| compound | space group | system | method | remark | result |
|---|---|---|---|---|---|
| Bi<sub>4</sub>InSe<sub>7</sub> | P-3m1, No. 164 | - | rVV10 | - | lowest optical-branch frequency at the BZ center (negative for an imaginary mode) 18.09 cm-1 |
| Zn<sub>4</sub>HgCdSe<sub>6</sub> | P3m1, No. 156 | - | DFT-PBEsol | - | VRH shear modulus G 21.48 GPa; Hill-averaged Young's modulus 57.43 GPa; elastic stiffness c11 85.78 GPa; elastic stiffness c12 44.51 GPa; elastic stiffness c13 39.00 GPa |
| C5H8F4N2O | C2/c | at 1 GPa | HSE06+D3(BJ) | - | calculated minimum direct energy gap 6.414 eV |
| NiPt3Te4 | Fmmm | - | AM05 | doubtful: it includes the strain energy of another functional's geometry | enthalpy of formation 0.13 eV atom⁻¹ |
| MoSn2S2Se4 | P3m1 | - | DFT-r2SCAN | doubtful: it includes the strain energy of another functional's geometry | enthalpy of formation -0.41 eV atom⁻¹ |
| MgIn2GeN4 | Pmm2 | - | DFT-PBEsol | - | mean atomic volume 13.3 Å^3/atom |
| Pd<sub>2</sub>W<sub>3</sub> | I4/mmm, No. 139 | +3% biaxial strain in the (110) plane, other dimensions held | DFT (LDA) | - | mean density of states in a window of roughly ±0.2 eV centred on E<sub>F</sub> 0.795 states/eV per atom |
| HfCu<sub>2</sub>Cs<sub>2</sub>Se<sub>4</sub> | C222, No. 21 | - | DFT-r2SCAN | - | conduction-band effective mass 0.54 mₑ |
| Pd<sub>8</sub>W | I4/mmm, No. 139 | - | DFT-PBEsol | - | mean atomic volume 14.5 Å^3/atom |
| AlCu<sub>6</sub>Ge | P4/mmm, No. 123 | - | rMS-RPBEl | - | mean density of states in a window of roughly ±0.2 eV centred on E<sub>F</sub> 0.289 states/eV per atom |
| Ga<sub>2</sub>Ca<sub>2</sub>O<sub>5</sub> | Ima2, No. 46 | -2.4% uniaxial strain along [010] | DFT-r2SCAN | - | E<sub>onset</sub> (α = 10 μm⁻¹) 4.905 eV; optical reflectivity at a wavelength of 589 nm 10.07 %; refractive index at a wavelength of 589 nm 1.929; k at 589 nm 0.000; refractive index at a wavelength of 193 nm 2.353; k at 193 nm 0.397 |
| FeSe | P6<sub>3</sub>/mmc, No. 194 | - | DFT-PBEsol | - | net magnetic moment μ 1.05 μB per atom |